(11-20)-oriented WC-type MoN surface, 8.6 Å film
functional: r2SCAN meta-GGA
electronic DOS in a window of about ±0.2 eV centered on the Fermi energy: 0.532 states/eV per atom

WP (space group P-6m2), (11-20) surface, 8.0 Å film
functional: DFT (PBEsol)
electronic DOS in a window of about ±0.2 eV centered on the Fermi energy: 0.754 states/eV per atom

PdNiSi2 (space group Pmm2), (110) surface, 9.1 Å film
functional: DFT (PBEsol)
electronic DOS in a window of about ±0.2 eV centered on the Fermi energy: 0.257 states/eV per atom

(100)-oriented MgCuSe2 surface (space group #31), 4.0 Å film
functional: DFT-LDA
electronic DOS in a window of about ±0.2 eV centered on the Fermi energy: 0.641 states/eV per atom

CdI2-type FeBr2, isolated sheet, 1 layer
functional: DFT (PBE)
electronic DOS in a window of about ±0.2 eV centered on the Fermi energy: 1.053 states/eV per atom
degree of spin polarisation around EF: -100 %
highest spin moment of any atom: 3.365 μB

(111)-oriented NiTi2 surface (space group #225), 6.8 Å film
functional: DFT (PBE)
electronic DOS in a window of about ±0.2 eV centered on the Fermi energy: 2.062 states/eV per atom

(10-10)-oriented Pd2Si surface (space group #189), 11.3 Å film
functional: DFT (PBE)
electronic DOS in a window of about ±0.2 eV centered on the Fermi energy: 0.280 states/eV per atom

TiReSi, (10-10) film, about 8 Å thick (on the ordered crystal's own axes), with W for the outermost Re
functional: DFT (PBEsol)
electronic DOS in a window of about ±0.2 eV centered on the Fermi energy: 0.887 states/eV per atom

(110)-oriented RuIr surface (space group #123), 7.6 Å film
functional: r2SCAN meta-GGA
electronic DOS in a window of about ±0.2 eV centered on the Fermi energy: 1.083 states/eV per atom

Hf3TiNb2N6 (space group C2/m), (100) surface, 13.4 Å film
functional: DFT (PBE)
electronic DOS in a window of about ±0.2 eV centered on the Fermi energy: 0.361 states/eV per atom

CuZn (space group R-3m), (10-10) surface, 3.8 Å film
functional: DFT (PBEsol)
remark: doubtful
electronic DOS in a window of about ±0.2 eV centered on the Fermi energy: 0.413 states/eV per atom

(110)-oriented monoclinic Cr3Te4 surface, 3.7 Å film
functional: DFT (PBE)
electronic DOS in a window of about ±0.2 eV centered on the Fermi energy: 0.422 states/eV per atom
degree of spin polarisation around EF: 100 %
highest spin moment of any atom: 4.241 μB

(001)-oriented fcc Pd surface, 9.7 Å film
functional: rVV10
electronic DOS in a window of about ±0.2 eV centered on the Fermi energy: 2.059 states/eV per atom

(110)-oriented fluorite-type NiSi2 surface, 9.6 Å film
functional: revPBE
electronic DOS in a window of about ±0.2 eV centered on the Fermi energy: 0.330 states/eV per atom

(010)-oriented TiNbMo2 surface (space group #44), 8.8 Å film
functional: DFT (PBE)
electronic DOS in a window of about ±0.2 eV centered on the Fermi energy: 1.087 states/eV per atom

TaW, (100)-oriented film, about 8 Å thick, with V for the outermost Ta
functional: DFT (PBEsol)
electronic DOS in a window of about ±0.2 eV centered on the Fermi energy: 1.196 states/eV per atom
degree of spin polarisation around EF: 23.00 %
highest spin moment of any atom: 1.163 μB

Th2Cu (space group I4/mcm)
functional: r2SCAN+D3(BJ)
electronic DOS in a window of about ±0.2 eV centered on the Fermi energy: 1.047 states/eV per atom

rock-salt AlAs (space group Fm-3m), (001) surface, 5.2 Å film
functional: LDA (VWN)
electronic DOS in a window of about ±0.2 eV centered on the Fermi energy: 0.465 states/eV per atom

(0001)-oriented Ni2In3 surface (space group #164), 15.7 Å film
functional: DFT-LDA
electronic DOS in a window of about ±0.2 eV centered on the Fermi energy: 0.346 states/eV per atom

NbSe2 (space group #166), isolated sheet, 4 layers
functional: r2SCAN+rVV10
electronic DOS in a window of about ±0.2 eV centered on the Fermi energy: 0.564 states/eV per atom

NiPdGe2 (space group Pmn21), (100) surface, 7.0 Å film
functional: optB86b-vdW
electronic DOS in a window of about ±0.2 eV centered on the Fermi energy: 0.450 states/eV per atom

Cd2SSe (space group #166)
functional: revPBE
remark: doubtful
electronic DOS in a window of about ±0.2 eV centered on the Fermi energy: 0.091 states/eV per atom

(110)-oriented IrSn4 surface (space group #68), 8.4 Å film
functional: WC
electronic DOS in a window of about ±0.2 eV centered on the Fermi energy: 0.475 states/eV per atom

(001)-oriented FeTi2S4 surface (space group #12), 15.2 Å film
functional: DFT (PBEsol)
remark: doubtful
electronic DOS in a window of about ±0.2 eV centered on the Fermi energy: 0.489 states/eV per atom

L12 Fe3Pt
functional: WC
electronic DOS in a window of about ±0.2 eV centered on the Fermi energy: 1.224 states/eV per atom
mean Fermi speed: 3.039 10⁵ m/s
degree of spin polarisation around EF: -27.83 %
highest spin moment of any atom: 2.531 μB
measured: ordered moment = 2.7 μB (Cu3Au type, for Fe, 4.2 K, atomically ordered)

(11-20)-oriented PdNi surface (space group #187), 4.1 Å film
functional: DFT (PBE)
remark: doubtful
electronic DOS in a window of about ±0.2 eV centered on the Fermi energy: 1.696 states/eV per atom

(110)-oriented CoNi surface (space group #123), 6.9 Å film
functional: LDA (VWN)
electronic DOS in a window of about ±0.2 eV centered on the Fermi energy: 1.412 states/eV per atom
degree of spin polarisation around EF: -73.85 %
highest spin moment of any atom: 1.811 μB

TiAl, (110) film, about 8 Å thick ({100} on the underlying cubic axes), with Hg for the outermost Al
functional: DFT (PBEsol)
electronic DOS in a window of about ±0.2 eV centered on the Fermi energy: 1.191 states/eV per atom
degree of spin polarisation around EF: 0.82 %
highest spin moment of any atom: 0.156 μB

RuRhAgAl (space group #216)
functional: PW91
electronic DOS in a window of about ±0.2 eV centered on the Fermi energy: 1.223 states/eV per atom
mean Fermi speed: 2.819 10⁵ m/s

ZrSb, (001)-oriented film, about 8 Å thick
functional: DFT (PBEsol)
electronic DOS in a window of about ±0.2 eV centered on the Fermi energy: 0.562 states/eV per atom

(11-20)-oriented HfNbW2C3 surface (space group #160), 4.7 Å film
functional: r2SCAN meta-GGA
electronic DOS in a window of about ±0.2 eV centered on the Fermi energy: 0.510 states/eV per atom

LaCu2In, (110) film, about 7 Å thick, with Sc for the outermost In
functional: revPBE
electronic DOS in a window of about ±0.2 eV centered on the Fermi energy: 1.075 states/eV per atom